DFT results

Within PBEsol, WC-type tungsten mononitride (applied [11-20]–[0001] shear of +5.4%) is found to have a lowest zone-centre optic mode frequency (negative when imaginary) of 393.1 cm^-1.

BP (boron phosphide) (space group P-6m2) was studied in LDA, where its lowest zone-centre optic mode frequency (negative when imaginary) equals 39.26 cm^-1.

NiAs-type cobalt(II) sulfide was studied in PET-OMat-S (machine-learned potential), where its lowest zone-centre optic mode frequency (negative when imaginary) equals 79.99 cm^-1.

the rubidium nickel telluride Rb2NiTe2 (space group Immm) was studied in PET-MAD-S 1.6 (machine-learned potential), where its lowest zone-centre optic mode frequency (negative when imaginary) equals 43.99 cm^-1.